{"formula": "IrF4", "sg": "Fdd2", "case": "+1% biaxial strain in the (100) plane", "xc": "HSE06", "max. atomic spin moment ms [Bohr magnetons]": 0.737}